{"compound": "AlScGaN3", "space_group": "I4mm", "system": "(110) surface, 8.6 Å film", "method": "TPSS", "ionization potential [eV]": 4.1}